Relaxed structures from a DFT study of the reaction N-H* + SiHMe(OEt)2 → N-SiHMe(OEt)* + EtOH (first ligand exchange) on β-Si3N4(0001) with 6.0 NH2 and 6.0 NH per nm²

They can include metastable forms, forms that only their symmetry keeps from distorting, and reference structures, such as a clean host or a free molecule. Many lattices were held, and may come from another functional. Learned potentials proposed many of the starting structures, and made any amorphous part.

A slab (5 C, 59 H, 69 N, 2 O and 46 Si atoms), relaxed in r2SCAN+rVV10 with the first 60 atoms held:
181
Lattice="13.1581 0 0 -6.5791 11.3953 0 0 0 27.5" pbc="T T F"
H 10.907 0.976 6
H 6.859 1.361 6
H 1.971 1.461 6
H 4.328 4.775 6
H 0.28 5.159 6
H 8.55 5.26 6
H -2.251 8.573 6
H 6.859 8.958 6
H 1.971 9.058 6
H 4.546 1.866 6.36
H -0.657 2.727 6.36
H 9.268 3.005 6.359
H -2.033 5.664 6.36
H 5.922 6.525 6.36
H 2.69 6.803 6.359
H 4.546 9.463 6.36
H -0.657 10.323 6.36
H -3.89 10.602 6.359
N 8.772 0 7.197
Si 10.487 0.212 7.197
Si 7.731 1.378 7.197
Si 1.52 2.207 7.197
N -0.203 2.392 7.197
N 4.609 2.426 7.197
N 8.752 2.779 7.197
N 2.193 3.798 7.197
Si 3.908 4.011 7.197
Si 1.152 5.177 7.197
Si 8.099 6.006 7.197
N -1.97 6.225 7.197
N 6.376 6.19 7.197
N 2.173 6.577 7.197
N -4.386 7.597 7.197
Si -2.672 7.809 7.197
Si 7.731 8.975 7.197
Si 1.52 9.804 7.197
N -0.203 9.989 7.197
N 4.609 10.023 7.197
N -4.406 10.375 7.197
N 4.386 0 8.649
N 10.985 1.02 8.649
N 1.97 1.372 8.649
N 6.782 1.406 8.649
Si 5.059 1.591 8.649
Si -1.152 2.42 8.649
Si 9.251 3.586 8.649
N -2.193 3.798 8.649
N 4.406 4.818 8.649
N 0.203 5.205 8.649
N 8.549 5.171 8.649
Si -1.52 5.39 8.649
Si 5.427 6.218 8.649
Si 2.672 7.384 8.649
N 4.386 7.597 8.649
N -2.173 8.617 8.649
N 1.97 8.969 8.649
N 6.782 9.003 8.649
Si 5.059 9.188 8.649
Si -1.152 10.017 8.649
Si -3.908 11.183 8.649
N 8.771 0 10.128
Si 10.491 0.203 10.103
Si 7.737 1.393 10.105
Si 1.504 2.207 10.102
N -0.22 2.391 10.095
N 4.62 2.413 10.095
N 8.759 2.794 10.095
N 2.192 3.798 10.131
Si 3.914 3.997 10.101
Si 1.157 5.186 10.101
Si 8.087 6.006 10.102
N -1.963 6.213 10.094
N 6.361 6.189 10.094
N 2.182 6.587 10.09
N -4.385 7.597 10.131
Si -2.665 7.798 10.103
Si 7.739 8.987 10.102
Si 1.506 9.808 10.091
N -0.219 9.987 10.095
N 4.616 10.01 10.101
N -4.399 10.39 10.095
Si 2.674 7.391 11.545
N 1.962 8.969 11.54
N 4.389 0.003 11.647
N 10.979 1.009 11.555
N 1.951 1.378 11.556
N 6.8 1.42 11.56
Si 5.082 1.59 11.56
Si -1.166 2.409 11.557
Si 9.246 3.599 11.559
N -2.193 3.801 11.648
N 4.408 4.802 11.554
N 0.212 5.221 11.554
N 8.532 5.174 11.556
Si -1.507 5.388 11.556
Si 5.42 6.201 11.556
N -2.169 8.601 11.558
N 6.798 9.009 11.558
Si 5.079 9.181 11.559
Si -1.166 10.006 11.555
Si -3.909 11.204 11.554
N 4.39 7.593 11.652
N -0.159 2.42 12.937
N 4.562 2.459 12.934
N 8.757 2.721 12.938
N 6.425 6.216 12.938
N -2.015 6.255 12.939
N 2.181 6.515 12.927
N -0.157 10.005 12.937
N 4.567 10.06 12.93
N -4.402 10.328 12.935
Si 10.48 0.237 13.027
Si 7.714 1.37 13.042
Si 1.537 2.208 13.022
Si 3.894 4.025 13.017
Si 1.139 5.158 13.016
Si 8.121 6.005 13.021
Si -2.677 7.83 13.028
Si 7.736 8.964 13.014
Si 1.53 9.833 12.965
N 2.189 3.8 13.182
N -4.385 7.596 13.182
N 2.194 11.391 13.175
H 4.176 1.825 13.634
H 9.503 2.686 13.635
H -0.504 3.089 13.626
H -2.441 5.62 13.617
H 2.95 6.421 13.595
H 6.069 6.875 13.629
H -3.641 10.277 13.615
H -0.482 10.681 13.634
H 4.553 9.524 13.79
N 10.917 1.111 14.441
N 6.726 1.296 14.431
N 2.102 1.381 14.426
N 4.326 4.944 14.419
N 0.146 5.111 14.426
N 8.681 5.173 14.424
H 1.308 8.06 14.411
H 2.866 8.504 14.417
N -2.263 8.734 14.433
N 1.921 8.879 14.437
N 6.753 8.93 14.444
H 1.811 0.423 14.564
H 11.898 1.327 14.556
H 6.061 2.035 14.603
H 8.364 4.224 14.571
H 5.311 5.121 14.569
H -0.554 5.829 14.551
H -1.314 9.02 14.63
H 6.261 9.779 14.695
H 10.536 0.673 15.274
H 7.141 0.929 15.284
H 2.059 1.913 15.285
H 3.881 4.631 15.272
H 0.618 4.884 15.29
H 8.669 5.706 15.283
H -2.751 8.474 15.28
H 7.249 8.578 15.253
H 0.317 10.061 15.666
O 3.464 9.766 16.087
H 5.162 7.72 16.164
Si 1.719 9.815 16.193
H 9.052 2.478 16.284
O 1.638 11.392 16.815
H 1.201 7.505 16.959
C 4.703 7.961 17.127
H 5.217 10.056 17.093
C 4.313 9.43 17.164
H 10.189 0.488 17.256
C 8.916 2.223 17.338
H 3.825 7.323 17.254
C 1.317 8.476 17.456
C 9.163 0.743 17.554
H 7.895 2.484 17.629
H 9.613 2.823 17.931
H 5.415 7.728 17.926
H 0.356 8.715 17.921
H 3.85 9.67 18.133
H 2.051 8.343 18.255
H 9.071 0.495 18.623

A slab (5 C, 59 H, 69 N, 2 O and 46 Si atoms), relaxed in r2SCAN+rVV10 with the first 60 atoms held:
181
Lattice="13.1581 0 0 -6.5791 11.3953 0 0 0 27.5" pbc="T T F"
H 10.907 0.976 6
H 6.859 1.361 6
H 1.971 1.461 6
H 4.328 4.775 6
H 0.28 5.159 6
H 8.55 5.26 6
H -2.251 8.573 6
H 6.859 8.958 6
H 1.971 9.058 6
H 4.546 1.866 6.36
H -0.657 2.727 6.36
H 9.268 3.005 6.359
H -2.033 5.664 6.36
H 5.922 6.525 6.36
H 2.69 6.803 6.359
H 4.546 9.463 6.36
H -0.657 10.323 6.36
H -3.89 10.602 6.359
N 8.772 0 7.197
Si 10.487 0.212 7.197
Si 7.731 1.378 7.197
Si 1.52 2.207 7.197
N -0.203 2.392 7.197
N 4.609 2.426 7.197
N 8.752 2.779 7.197
N 2.193 3.798 7.197
Si 3.908 4.011 7.197
Si 1.152 5.177 7.197
Si 8.099 6.006 7.197
N -1.97 6.225 7.197
N 6.376 6.19 7.197
N 2.173 6.577 7.197
N -4.386 7.597 7.197
Si -2.672 7.809 7.197
Si 7.731 8.975 7.197
Si 1.52 9.804 7.197
N -0.203 9.989 7.197
N 4.609 10.023 7.197
N -4.406 10.375 7.197
N 4.386 0 8.649
N 10.985 1.02 8.649
N 1.97 1.372 8.649
N 6.782 1.406 8.649
Si 5.059 1.591 8.649
Si -1.152 2.42 8.649
Si 9.251 3.586 8.649
N -2.193 3.798 8.649
N 4.406 4.818 8.649
N 0.203 5.205 8.649
N 8.549 5.171 8.649
Si -1.52 5.39 8.649
Si 5.427 6.218 8.649
Si 2.672 7.384 8.649
N 4.386 7.597 8.649
N -2.173 8.617 8.649
N 1.97 8.969 8.649
N 6.782 9.003 8.649
Si 5.059 9.188 8.649
Si -1.152 10.017 8.649
Si -3.908 11.183 8.649
Si 10.49 0.202 10.102
Si 7.738 1.391 10.102
Si 1.504 2.209 10.101
N -0.22 2.392 10.095
N 4.614 2.414 10.091
N 8.763 2.79 10.092
N 2.19 3.801 10.128
Si 3.911 3.998 10.099
Si 1.158 5.192 10.104
Si 8.086 6.006 10.1
N -1.96 6.211 10.094
N 6.36 6.188 10.094
N 2.183 6.594 10.1
N -4.385 7.596 10.124
Si -2.665 7.796 10.099
Si 7.739 8.986 10.099
Si 1.507 9.803 10.107
N -0.218 9.986 10.094
N 4.613 10.009 10.096
N -4.402 10.39 10.092
N 2.191 11.393 10.128
N 6.794 9.011 11.55
Si -1.169 10.008 11.549
N 4.382 0.002 11.636
N 10.984 1.004 11.555
N 1.949 1.381 11.554
N 6.793 1.428 11.552
Si 5.075 1.587 11.551
Si -1.164 2.405 11.557
Si 9.251 3.6 11.554
N -2.189 3.8 11.644
N 4.405 4.802 11.553
N 0.22 5.23 11.561
N 8.533 5.171 11.55
Si -1.502 5.387 11.557
Si 5.417 6.203 11.554
Si 2.67 7.399 11.565
N -2.168 8.6 11.55
N 1.95 8.97 11.577
Si 5.077 9.184 11.554
Si -3.916 11.203 11.551
N 4.389 7.595 11.654
N -0.162 2.412 12.94
N 4.556 2.447 12.931
N 8.757 2.731 12.937
N 6.42 6.208 12.937
N -2.014 6.253 12.938
N -0.169 10.032 12.93
N 4.571 10.059 12.93
N -4.41 10.327 12.929
Si 10.471 0.233 13.023
Si 7.719 1.375 13.019
Si 1.532 2.21 13.019
Si 3.894 4.016 13.011
Si 1.143 5.167 13.027
Si 8.117 6.003 13.011
N 2.184 6.535 12.967
Si -2.688 7.823 13.01
Si 7.727 8.961 13.008
Si 1.524 9.828 13.024
N 8.766 0.008 13.151
N 2.189 3.803 13.179
N 8.769 7.591 13.155
H 4.148 1.813 13.619
H 9.51 2.675 13.624
H -0.517 3.066 13.638
H -2.439 5.621 13.618
H 2.977 6.418 13.604
H 6.096 6.912 13.602
H -3.654 10.276 13.614
H -0.514 10.718 13.605
H 4.321 9.441 13.695
N 10.886 1.115 14.448
N 6.732 1.3 14.426
N 2.103 1.379 14.422
N 4.341 4.919 14.416
N 0.141 5.101 14.431
N 8.681 5.178 14.422
H 1.8 8.009 14.412
N -2.282 8.734 14.412
N 6.767 8.86 14.431
H 5.327 5.118 14.528
N 1.913 9.021 14.544
H 1.788 0.428 14.556
H 11.875 1.262 14.607
H 6.062 2.038 14.584
H 8.379 4.223 14.56
H -0.542 5.834 14.565
H -1.322 9.001 14.573
H 6.094 9.564 14.702
H 7.278 8.528 15.238
H 10.454 0.691 15.264
H 7.226 1.03 15.27
H 2.044 1.912 15.28
H 3.934 4.575 15.276
H 0.613 4.858 15.291
H 8.626 5.714 15.278
H -2.741 8.453 15.268
H 3.713 9.191 15.711
H -0.258 9.912 15.837
H 5.497 7.059 15.92
Si 1.181 9.597 16.004
O 4.486 9.567 16.172
O 1.857 11.04 16.42
H 3.858 6.924 16.55
C 4.878 7.231 16.802
H 9.246 2.087 17
H 0.953 7.351 16.963
C 4.923 8.691 17.202
C 1.309 8.313 17.348
H 5.95 8.995 17.436
H 5.232 6.594 17.619
C 8.986 0.055 17.667
H 2.322 8.168 17.728
H 3.475 11.204 17.67
C 8.779 1.546 17.828
H 7.713 1.791 17.842
H 4.331 8.857 18.116
H 0.669 8.581 18.194
H 1.932 10.905 18.495
H 9.226 1.894 18.763

A slab (5 C, 59 H, 69 N, 2 O and 46 Si atoms), relaxed in r2SCAN+rVV10 with the first 60 atoms held:
181
Lattice="13.1581 0 0 -6.5791 11.3953 0 0 0 27.5" pbc="T T F"
H 10.907 0.976 6
H 6.859 1.361 6
H 1.971 1.461 6
H 4.328 4.775 6
H 0.28 5.159 6
H 8.55 5.26 6
H -2.251 8.573 6
H 6.859 8.958 6
H 1.971 9.058 6
H 4.546 1.866 6.36
H -0.657 2.727 6.36
H 9.269 3.005 6.359
H -2.033 5.664 6.36
H 5.922 6.525 6.36
H 2.689 6.803 6.359
H 4.546 9.463 6.36
H -0.657 10.323 6.36
H -3.89 10.602 6.359
N 8.772 0 7.197
Si 10.487 0.212 7.197
Si 7.731 1.379 7.197
Si 1.52 2.207 7.197
N -0.203 2.392 7.197
N 4.609 2.426 7.197
N 8.752 2.779 7.197
N 2.193 3.798 7.197
Si 3.908 4.011 7.197
Si 1.152 5.177 7.197
Si 8.099 6.006 7.197
N -1.97 6.225 7.197
N 6.376 6.191 7.197
N 2.173 6.577 7.197
N -4.386 7.597 7.197
Si -2.672 7.809 7.197
Si 7.731 8.975 7.197
Si 1.52 9.804 7.197
N -0.203 9.989 7.197
N 4.609 10.023 7.197
N -4.406 10.375 7.197
N 4.386 0 8.649
N 10.985 1.02 8.649
N 1.97 1.372 8.649
N 6.783 1.406 8.649
Si 5.059 1.591 8.649
Si -1.152 2.42 8.649
Si 9.251 3.586 8.649
N -2.193 3.799 8.649
N 4.406 4.818 8.649
N 0.203 5.205 8.649
N 8.549 5.171 8.649
Si -1.52 5.389 8.649
Si 5.427 6.218 8.649
Si 2.672 7.384 8.649
N 4.386 7.597 8.649
N -2.173 8.617 8.649
N 1.97 8.969 8.649
N 6.782 9.003 8.649
Si 5.059 9.188 8.649
Si -1.152 10.017 8.649
Si -3.908 11.183 8.649
N 8.773 0 10.128
Si 10.493 0.2 10.101
Si 7.739 1.39 10.1
Si 1.506 2.207 10.101
N -0.219 2.39 10.095
N 4.616 2.412 10.093
N 8.761 2.791 10.093
N 2.192 3.798 10.132
Si 3.914 3.998 10.101
Si 1.159 5.188 10.102
Si 8.085 6.006 10.101
N -1.962 6.212 10.094
N 6.36 6.19 10.094
N 2.181 6.59 10.094
N -4.386 7.597 10.132
Si -2.665 7.797 10.101
Si 7.738 8.987 10.102
Si 1.506 9.805 10.101
N -0.219 9.989 10.094
N 4.619 10.01 10.094
N -4.399 10.39 10.095
N 4.387 -0.001 11.65
N 10.992 1 11.556
N 1.949 1.374 11.557
N 6.795 1.423 11.551
Si 5.076 1.587 11.554
Si -1.164 2.407 11.556
Si 9.247 3.6 11.554
N -2.192 3.797 11.645
N 4.41 4.802 11.555
N 0.215 5.218 11.555
N 8.531 5.173 11.555
Si -1.505 5.384 11.554
Si 5.415 6.207 11.555
Si 2.666 7.4 11.555
N 4.386 7.596 11.646
N -2.167 8.599 11.556
N 1.952 8.972 11.555
N 6.795 9.018 11.557
Si 5.074 9.183 11.555
Si -1.161 10.005 11.557
Si -3.911 11.197 11.557
N -0.161 2.42 12.942
N 4.55 2.452 12.93
N 8.759 2.721 12.934
N -2.018 6.246 12.936
N 6.422 6.22 12.937
N 2.173 6.524 12.937
N -0.159 10.013 12.94
N 4.56 10.044 12.938
N -4.402 10.322 12.941
Si 10.472 0.221 13.014
Si 7.722 1.362 13.016
Si 1.534 2.212 13.015
Si 3.893 4.026 13.016
Si 1.142 5.165 13.018
Si 8.117 6.008 13.016
Si -2.678 7.821 13.018
Si 7.725 8.958 13.018
Si 1.535 9.804 13.019
N 2.189 3.8 13.184
N -4.384 7.596 13.181
N 2.191 11.394 13.171
H 4.135 1.819 13.614
H 9.519 2.669 13.613
H -0.498 3.105 13.62
H -2.44 5.613 13.617
H 2.926 6.487 13.626
H 6.086 6.904 13.617
H 4.128 9.411 13.614
H -3.636 10.256 13.614
H -0.486 10.7 13.622
N 10.913 1.111 14.434
N 6.711 1.3 14.403
N 2.092 1.374 14.428
N 4.342 4.92 14.426
N 0.14 5.096 14.426
N 8.674 5.168 14.421
N -2.243 8.718 14.428
N 6.723 8.889 14.426
N 2.106 8.983 14.429
H 1.769 0.42 14.536
H 6.042 2.049 14.519
H 8.365 4.211 14.535
H 5.324 5.135 14.541
H -0.528 5.847 14.548
H 6.041 9.626 14.546
H 11.898 1.311 14.553
H 1.77 8.042 14.583
H -1.269 8.945 14.58
H 10.511 0.716 15.277
H 7.171 1.054 15.272
H 1.96 1.906 15.28
H 3.932 4.578 15.285
H 0.649 4.915 15.282
H 8.588 5.691 15.283
H -2.659 8.364 15.28
H 7.222 8.696 15.285
H 2.029 9.539 15.273
H -2.077 11.294 15.475
H 9.285 2.512 16.102
C -1.888 11.248 16.55
O -0.809 10.321 16.75
H 4.991 0.862 16.869
H 7.804 3.128 16.857
H -3.429 9.801 16.947
H 2.628 0.09 17.098
O 7.877 0.483 17.14
C 8.79 2.702 17.058
C -3.126 10.793 17.291
H 9.384 3.438 17.607
H 1.27 9.371 17.669
Si 0.451 10.602 17.743
C 8.662 1.43 17.865
H 9.652 0.998 18.066
H -2.956 10.748 18.37
H 8.19 1.639 18.834
C -0.072 10.954 19.491
H 5.888 0.459 19.555
H -0.659 10.116 19.877
H 0.787 11.089 20.155

A slab (5 C, 59 H, 69 N, 2 O and 46 Si atoms), relaxed in r2SCAN+rVV10 with the first 60 atoms held:
181
Lattice="13.1581 0 0 -6.5791 11.3953 0 0 0 27.5" pbc="T T F"
H 10.907 0.976 6
H 6.859 1.361 6
H 1.971 1.461 6
H 4.328 4.775 6
H 0.28 5.159 6
H 8.55 5.26 6
H -2.251 8.573 6
H 6.859 8.958 6
H 1.971 9.058 6
H 4.546 1.866 6.36
H -0.657 2.727 6.36
H 9.269 3.005 6.359
H -2.033 5.664 6.36
H 5.922 6.525 6.36
H 2.689 6.803 6.359
H 4.546 9.463 6.36
H -0.657 10.323 6.36
H -3.89 10.602 6.359
N 8.772 0 7.197
Si 10.487 0.212 7.197
Si 7.731 1.379 7.197
Si 1.52 2.207 7.197
N -0.203 2.392 7.197
N 4.609 2.426 7.197
N 8.752 2.779 7.197
N 2.193 3.798 7.197
Si 3.908 4.011 7.197
Si 1.152 5.177 7.197
Si 8.099 6.006 7.197
N -1.97 6.225 7.197
N 6.376 6.191 7.197
N 2.173 6.577 7.197
N -4.386 7.597 7.197
Si -2.672 7.809 7.197
Si 7.731 8.975 7.197
Si 1.52 9.804 7.197
N -0.203 9.989 7.197
N 4.609 10.023 7.197
N -4.406 10.375 7.197
N 4.386 0 8.649
N 10.985 1.02 8.649
N 1.97 1.372 8.649
N 6.783 1.406 8.649
Si 5.059 1.591 8.649
Si -1.152 2.42 8.649
Si 9.251 3.586 8.649
N -2.193 3.799 8.649
N 4.406 4.818 8.649
N 0.203 5.205 8.649
N 8.549 5.171 8.649
Si -1.52 5.389 8.649
Si 5.427 6.218 8.649
Si 2.672 7.384 8.649
N 4.386 7.597 8.649
N -2.173 8.617 8.649
N 1.97 8.969 8.649
N 6.782 9.003 8.649
Si 5.059 9.188 8.649
Si -1.152 10.017 8.649
Si -3.908 11.183 8.649
N 8.772 -0.001 10.131
Si 10.493 0.2 10.101
Si 7.739 1.39 10.102
Si 1.506 2.207 10.101
N -0.219 2.391 10.094
N 4.617 2.413 10.094
N 8.76 2.792 10.094
N 2.193 3.798 10.133
Si 3.914 3.998 10.101
Si 1.159 5.189 10.101
Si 8.085 6.007 10.101
N -1.961 6.211 10.094
N 6.36 6.19 10.094
N 2.182 6.59 10.093
N -4.386 7.597 10.133
Si -2.664 7.797 10.101
Si 7.738 8.987 10.102
Si 1.506 9.804 10.101
N -0.219 9.989 10.093
N 4.618 10.01 10.095
N -4.399 10.389 10.094
N 4.386 0.001 11.645
N 10.992 1.001 11.554
N 1.952 1.374 11.555
N 6.795 1.422 11.555
Si 5.077 1.587 11.555
Si -1.163 2.407 11.556
Si 9.247 3.601 11.555
N -2.192 3.798 11.646
N 4.412 4.8 11.555
N 0.216 5.218 11.556
N 8.532 5.175 11.555
Si -1.504 5.384 11.555
Si 5.416 6.207 11.555
Si 2.668 7.4 11.554
N 4.386 7.597 11.647
N -2.166 8.6 11.555
N 1.95 8.971 11.555
N 6.794 9.018 11.556
Si 5.073 9.185 11.558
Si -1.163 10.007 11.555
Si -3.911 11.198 11.555
N -0.156 2.421 12.937
N 4.564 2.451 12.937
N 8.754 2.729 12.937
N -2.018 6.248 12.936
N 6.421 6.219 12.938
N 2.184 6.513 12.933
N -0.159 10.027 12.936
N 4.559 10.049 12.94
N -4.401 10.32 12.937
Si 10.474 0.229 13.019
Si 7.724 1.368 13.02
Si 1.538 2.206 13.018
Si 3.899 4.022 13.016
Si 1.147 5.156 13.016
Si 8.116 6.006 13.017
Si -2.682 7.822 13.015
Si 7.725 8.959 13.016
Si 1.537 9.811 13.016
N 8.771 0.003 13.172
N 2.195 3.795 13.184
N -4.386 7.596 13.182
H 4.153 1.818 13.625
H 9.515 2.674 13.616
H -0.496 3.101 13.619
H -2.444 5.614 13.615
H 2.949 6.456 13.608
H 6.085 6.902 13.619
H 4.129 9.419 13.621
H -3.638 10.267 13.615
H -0.488 10.725 13.605
N 10.908 1.14 14.419
N 6.736 1.299 14.432
N 2.098 1.369 14.426
N 4.341 4.926 14.425
N 0.145 5.092 14.424
N 8.678 5.175 14.425
H 1.788 7.986 14.444
N -2.235 8.725 14.419
N 6.722 8.893 14.426
N 2.086 8.954 14.409
H 1.784 0.414 14.539
H 5.326 5.127 14.545
H -1.251 8.934 14.531
H 6.051 9.642 14.543
H 11.888 1.345 14.561
H 6.084 2.059 14.577
H 8.379 4.218 14.555
H -0.529 5.836 14.55
H 10.46 0.834 15.273
H 7.243 1.063 15.279
H 1.988 1.897 15.283
H 3.926 4.575 15.278
H 0.638 4.885 15.282
H 8.613 5.709 15.281
H -2.641 8.388 15.282
H 7.235 8.719 15.281
H 1.898 9.41 15.295
H -1.053 10.873 15.982
H 2.125 6.771 16.31
H 3.936 8.414 16.71
C -0.99 10.58 17.032
H -0.575 9.57 17.095
H 3.657 11.211 17.137
O 7.784 0.205 17.274
H 3.402 6.048 17.298
C 2.619 6.811 17.284
H -2.006 10.57 17.441
C 3.228 8.174 17.514
O 2.188 9.157 17.534
H 6.05 1.18 17.715
C 6.449 0.164 17.8
Si 2.458 10.741 17.873
H 1.886 6.579 18.061
H 3.771 8.189 18.47
H -0.102 11.305 18.869
C 2.667 10.98 19.702
H 9.298 0.646 19.96
H 3.593 10.509 20.047
H 1.843 10.53 20.263

A slab (5 C, 59 H, 69 N, 2 O and 46 Si atoms), relaxed in r2SCAN+rVV10 with the first 60 atoms held:
181
Lattice="13.1581 0 0 -6.5791 11.3953 0 0 0 27.5" pbc="T T F"
H 10.907 0.976 6
H 6.859 1.361 6
H 1.971 1.461 6
H 4.328 4.775 6
H 0.28 5.159 6
H 8.55 5.26 6
H -2.251 8.573 6
H 6.859 8.958 6
H 1.971 9.058 6
H 4.546 1.866 6.36
H -0.657 2.727 6.36
H 9.269 3.005 6.359
H -2.033 5.664 6.36
H 5.922 6.525 6.36
H 2.689 6.803 6.359
H 4.546 9.463 6.36
H -0.657 10.323 6.36
H -3.89 10.602 6.359
N 8.772 0 7.197
Si 10.487 0.212 7.197
Si 7.731 1.379 7.197
Si 1.52 2.207 7.197
N -0.203 2.392 7.197
N 4.609 2.426 7.197
N 8.752 2.779 7.197
N 2.193 3.798 7.197
Si 3.908 4.011 7.197
Si 1.152 5.177 7.197
Si 8.099 6.006 7.197
N -1.97 6.225 7.197
N 6.376 6.191 7.197
N 2.173 6.577 7.197
N -4.386 7.597 7.197
Si -2.672 7.809 7.197
Si 7.731 8.975 7.197
Si 1.52 9.804 7.197
N -0.203 9.989 7.197
N 4.609 10.023 7.197
N -4.406 10.375 7.197
N 4.386 0 8.649
N 10.985 1.02 8.649
N 1.97 1.372 8.649
N 6.783 1.406 8.649
Si 5.059 1.591 8.649
Si -1.152 2.42 8.649
Si 9.251 3.586 8.649
N -2.193 3.799 8.649
N 4.406 4.818 8.649
N 0.203 5.205 8.649
N 8.549 5.171 8.649
Si -1.52 5.389 8.649
Si 5.427 6.218 8.649
Si 2.672 7.384 8.649
N 4.386 7.597 8.649
N -2.173 8.617 8.649
N 1.97 8.969 8.649
N 6.782 9.003 8.649
Si 5.059 9.188 8.649
Si -1.152 10.017 8.649
Si -3.908 11.183 8.649
N 8.773 0 10.129
Si 10.493 0.2 10.101
Si 7.739 1.39 10.098
Si 1.506 2.207 10.102
N -0.219 2.391 10.095
N 4.616 2.413 10.093
N 8.761 2.792 10.094
N 2.192 3.798 10.133
Si 3.913 3.999 10.101
Si 1.159 5.189 10.102
Si 8.085 6.006 10.101
N -1.962 6.211 10.094
N 6.36 6.19 10.094
N 2.181 6.59 10.094
N -4.386 7.597 10.132
Si -2.665 7.797 10.101
Si 7.738 8.988 10.102
Si 1.506 9.805 10.101
N -0.219 9.988 10.094
N 4.619 10.01 10.094
N -4.398 10.389 10.095
N 6.794 1.42 11.548
N 4.387 -0.001 11.648
N 10.99 1.002 11.555
N 1.951 1.375 11.556
Si 5.075 1.587 11.553
Si -1.163 2.407 11.557
Si 9.245 3.601 11.556
N -2.193 3.798 11.649
N 4.41 4.802 11.555
N 0.215 5.218 11.556
N 8.531 5.174 11.556
Si -1.505 5.385 11.556
Si 5.416 6.208 11.555
Si 2.667 7.4 11.556
N 4.386 7.597 11.647
N -2.168 8.599 11.555
N 1.953 8.972 11.554
N 6.795 9.018 11.556
Si 5.074 9.185 11.556
Si -1.162 10.004 11.555
Si -3.911 11.198 11.556
N -0.159 2.417 12.941
N 4.557 2.452 12.931
N 8.749 2.725 12.938
N -2.018 6.25 12.938
N 6.421 6.22 12.938
N 2.174 6.524 12.938
N -0.157 10.01 12.938
N 4.562 10.049 12.939
N -4.402 10.32 12.939
Si 10.473 0.226 13.017
Si 7.72 1.361 13.011
Si 1.537 2.209 13.018
Si 3.896 4.025 13.016
Si 1.144 5.162 13.019
Si 8.115 6.007 13.017
Si -2.683 7.823 13.016
Si 7.724 8.96 13.018
Si 1.539 9.804 13.017
N 8.769 0 13.169
N 2.192 3.799 13.183
N -4.387 7.596 13.182
H 4.136 1.818 13.612
H 9.511 2.668 13.616
H -0.497 3.099 13.622
H -2.441 5.616 13.618
H 2.926 6.486 13.626
H 6.085 6.906 13.616
H 4.134 9.417 13.618
H -3.641 10.267 13.618
H -0.49 10.702 13.611
N 10.903 1.127 14.428
N 6.71 1.282 14.402
N 2.105 1.374 14.423
N 4.345 4.919 14.428
N 0.142 5.093 14.426
N 8.675 5.173 14.425
N -2.241 8.725 14.425
N 6.72 8.888 14.424
N 2.111 8.986 14.427
H 1.794 0.419 14.547
H 8.365 4.218 14.547
H 5.328 5.135 14.536
H 6.043 9.628 14.55
H 11.884 1.33 14.568
H 6.052 2.034 14.553
H -0.529 5.841 14.55
H 1.783 8.041 14.577
H -1.256 8.922 14.551
H 10.467 0.789 15.278
H 7.166 0.977 15.254
H 2.024 1.903 15.282
H 3.946 4.565 15.288
H 0.644 4.899 15.282
H 8.596 5.704 15.282
H -2.655 8.372 15.279
H 7.216 8.685 15.282
H 2.031 9.539 15.272
H 4.499 0.309 15.942
H 8.918 2.348 16.338
H -0.059 9.506 16.598
C 4.532 0.033 17
O 7.436 0.307 17.203
H -2.855 10.713 17.184
H 6.623 2.212 17.313
C 8.772 2.287 17.42
Si -0.418 10.677 17.433
H 4.328 0.924 17.601
C 7.451 1.633 17.746
H 9.6 1.716 17.848
H 8.805 3.302 17.827
H 7.293 1.586 18.832
O -0.502 10.231 19.012
H 0.677 8.54 19.205
H 1.526 10.078 19.436
C 0.586 9.546 19.637
C 0.332 9.463 21.124
H -0.606 8.938 21.321
H 1.143 8.925 21.62
H 0.262 10.463 21.557
